Task: estimate the HSE result for Li3MgNi3RuO8 (No. 3).
Answer: net magnetization 0.00 μB per atom

Q: What does r²SCAN give for MoRu40Si39 (I4/m)?
A: The ΔHf is -0.62 eV/atom.

Q: What does r²SCAN give for Sn2TcO6 (P-31m)?
A: The atomic volume is 11.5 A^3/atom.

Task: estimate the r2SCAN+rVV10 result for Th2Co3P2N2 (No. 107).
Answer: atomic volume 13.9 A^3/atom

Q: What does r²SCAN give for Ba3Cu2Ga (No. 164)?
A: The ΔHf is -0.18 eV/atom.

Q: What does r²SCAN give for Cs2NaOsO6 (No. 1) (remark: the magnetic order is undecided)?
A: The maximum magnetic moment on an individual atom is 0.78 Bohr magnetons, the saturation magnetization is 0.07 T and the energy by which FM order is favored over the best competing order is -2 meV per magnetic atom.

Q: What does r²SCAN give for V2(CN2)N2 (No. 12)?
A: The shear modulus is 56 GPa and the Young's modulus is 139 GPa.

Q: What does r²SCAN give for Sr2HgPb (P4/mmm)?
A: The shear modulus is 21 GPa and the Young's modulus is 51 GPa.

Q: What does r2SCAN+U give for scheelite-type HoCrO4?
A: The volumetric mass density is 6.75 g cm⁻³ and the ΔE vs. competing phases is 10 meV atom⁻¹.

Q: What does r²SCAN give for the (01-12) surface plane of Fe6TeO12 (No. 148)?
A: The surface energy σ is 1.01 J/m2.

Q: What does HSE06+D3 give for Mg9Sb4As2 (No. 12)?
A: The atomic volume is 24.0 A^3/atom.

Task: estimate the r2SCAN+U result for Nb2VO5 (No. 36).
Answer: net magnetization 0.00 μB per atom

Q: What does r2SCAN+U+rVV10 give for Ni2MnO6 (No. 162)?
A: The volumetric mass density is 4.98 g cm⁻³ and the ΔE vs. competing phases is 174 meV atom⁻¹.

Q: What does r2SCAN+U give for Ba2Mn(OH)6 (P21/c)?
A: The volumetric mass density is 4.35 g cm⁻³ and the ΔE vs. competing phases is -20 meV atom⁻¹.

Q: What does r²SCAN give for NiV2O6 (P21/c)?
A: The ΔHf is -2.22 eV/atom.

Task: estimate the r²SCAN result for CdTiN2 (No. 141).
Answer: atomic volume 11.5 A^3/atom

Q: What does r²SCAN give for NiFe2B2N2Se2S (Pc)?
A: The atomic volume is 17.0 A^3/atom.

Task: estimate the r2SCAN+rVV10 result for the (01-17) surface of Ga4Se3S (P3m1) (remark: may be polar).
Answer: surface energy σ 0.71 J/m2

Task: estimate the r2SCAN+rVV10 result for Te2S (No. 6).
Answer: calculated min. direct gap 1.01 eV

Task: estimate the r²SCAN result for InZrTaN4 (No. 74).
Answer: net magnetization 0.00 μB per atom

Task: estimate the r²SCAN result for Ba3Ni3As4 (C2/m).
Answer: ΔHf -0.89 eV/atom

Q: What does r²SCAN give for Zn2WO5 (No. 12) (spin-unpolarized)?
A: The atomic volume is 13.9 A^3/atom.

Experimentally, BeP2 (phase not stated) has a density of 2.49 g/cm³.
Task: estimate the r2SCAN+rVV10 result for BeP2 (No. 141).
Answer: volumetric mass density 2.52 g cm⁻³, E_coh 4.00 eV/atom and total DOS at the Fermi energy 0.01 per eV per atom

Task: estimate the r2SCAN+rVV10 result for MgHfO2(OH)2 (P21/c).
Answer: atomic volume 9.0 A^3/atom

Task: estimate the r²SCAN result for Cu3(PO4)2 (P21/c).
Answer: degree of spin polarisation of a current flowing in the best direction 0.00 %, largest altermagnetic band splitting 0.00 eV, avg. altermagnetic splitting ΔE_avg 0.000 eV and energy gain of the most stable altermagnetic configuration over the lowest non-altermagnetic one -2.1 meV per magnetic atom

Q: What does r²SCAN give for MnScN2 (No. 156)?
A: The atomic volume is 11.6 A^3/atom.

Task: estimate the r²SCAN result for Al3O5 (No. 2).
Answer: ΔHf -3.04 eV/atom

Q: What does r2SCAN+U give for Mn2Fe3F13 (Cmmm)?
A: The net magnetization is 0.00 μB per atom.

Q: What does r²SCAN give for SrSnO2 (No. 129)?
A: The ΔHf is -2.26 eV/atom.

Q: What does r²SCAN give for BaSnRuO5 (No. 51)?
A: The calculated band gap is 0.30 eV.

Task: estimate the r2SCAN+U result for LaTi3O6 (No. 9).
Answer: ΔHf -3.22 eV/atom

Q: What does r2SCAN+rVV10 give for GeS (R-3m)?
A: The net magnetization is 0.00 μB per atom.